Computed values

* NiIn₆ (P4/mmm), lead dopant on an indium site (site 3 of 3), sublattice concentration 1/24: GGA-PBEsol density of states N(E) averaged over approximately E_F ± 0.4 eV 0.494 states/eV per atom
* Ta₄CoAl (P4/mcc): r²SCAN density of states N(E) averaged over approximately E_F ± 0.4 eV 0.783 states/eV per atom
* Nb₂W₃Mo₂ (R3̄m): GGA-PBEsol density of states N(E) averaged over approximately E_F ± 0.4 eV 0.466 states/eV per atom
* Pt₄Zn₂CdAl (Amm2): GGA-PBEsol (remark: doubtful) density of states N(E) averaged over approximately E_F ± 0.4 eV 0.236 states/eV per atom
* Ti₂Ni (Fd3̄m), indium dopant on a titanium site (6-fold site), sublattice concentration 1/16: DFT-LDA density of states N(E) averaged over approximately E_F ± 0.4 eV 1.411 states/eV per atom
* CaNiSi₂ (Cmcm): HISS density of states N(E) averaged over approximately E_F ± 0.4 eV 0.235 states/eV per atom
* TaW₂MoSe₈ (P6̄m2), neutral molybdenum-on-tungsten antisite defect, cell size N_atoms = 36: r2SCAN+rVV10 density of states N(E) averaged over approximately E_F ± 0.4 eV 0.205 states/eV per atom
* Pt4GeSi (P4/mmm), As substituting for Ge, 1 in 4: GGA-PBEsol density of states N(E) averaged over approximately E_F ± 0.4 eV 0.270 states/eV per atom
* CoAl₅ (I4/mcm), neutral aluminum vacancy defect (9-fold site), cell size N_atoms = 24: r2SCAN+rVV10 density of states N(E) averaged over approximately E_F ± 0.4 eV 0.330 states/eV per atom
* CaMg6La (P-6m2), neutral Mg-on-La antisite, 48-atom cell: r2SCAN+SOC density of states N(E) averaged over approximately E_F ± 0.4 eV 0.659 states/eV per atom
* Lu4B3C4 (P2/m): HSE (remark: doubtful: the cells may differ in a second way, such as a distortion that only some of them made, so their differences needn't come from the stated change) density of states N(E) averaged over approximately E_F ± 0.4 eV 0.136 states/eV per atom
* La₄Pd₃Ag (Pmm2), lithium dopant on a palladium site (site 1 of 3), sublattice concentration 1/12: N12 density of states N(E) averaged over approximately E_F ± 0.4 eV 1.041 states/eV per atom